Computed values

[r2SCAN] RuOsZr8 in No. 2, +0.8% uniaxial strain along [001]: electronic DOS in a window of about ±0.2 eV centered on the Fermi energy = 1.058 states/eV per atom, ΔE vs. the undeformed cell = 0.804 meV/atom, σ_uniaxial (tensile > 0) = 1.307 GPa
[LDA] Co3PdPt2 in No. 156: electronic DOS in a window of about ±0.2 eV centered on the Fermi energy = 1.078 states/eV per atom, spin polarization near EF = -59.11 %, maximum local spin moment = 1.890 μB
[PBEsol] Fe4V3 in No. 139, +2% biaxial strain in the (001) plane (remark: doubtful): electronic DOS in a window of about ±0.2 eV centered on the Fermi energy = 0.589 states/eV per atom, spin polarization near EF = -0.67 %, maximum local spin moment = 2.086 μB, ΔE vs. the undeformed cell = 10.01 meV/atom, mean in-plane stress (negative in compression) = 6.842 GPa
[optB88-vdW] CuIrRuNb in No. 47, +2.4% biaxial strain in the (001) plane, other dimensions held: electronic DOS in a window of about ±0.2 eV centered on the Fermi energy = 0.997 states/eV per atom, average Fermi velocity = 2.759 10⁵ m/s, ΔE vs. the undeformed cell = 25.96 meV/atom, mean in-plane stress (negative in compression) = 11.38 GPa
[HSE06] ordered Hg0.5Zn0.5S0.25Te0.75 in No. 47, on the lattice of Hg2Sn2STe3: electronic DOS in a window of about ±0.2 eV centered on the Fermi energy = 0.226 states/eV per atom
[r2SCAN] MoPbF6 in No. 87: electronic DOS in a window of about ±0.2 eV centered on the Fermi energy = 0.746 states/eV per atom, spin polarization near EF = 100 %, maximum local spin moment = 1.738 μB, structural energy difference relative to the R-3m form = 5.90 meV/atom
[rVV10] TiZr2S2Se4 in No. 156, -1% biaxial strain in the (0001) plane: electronic DOS in a window of about ±0.2 eV centered on the Fermi energy = 0.183 states/eV per atom, ΔE vs. the undeformed cell = 1.904 meV/atom, mean in-plane stress (negative in compression) = -1.274 GPa
[WC] MoNb in No. 65: electronic DOS in a window of about ±0.2 eV centered on the Fermi energy = 0.630 states/eV per atom, average Fermi velocity = 7.511 10⁵ m/s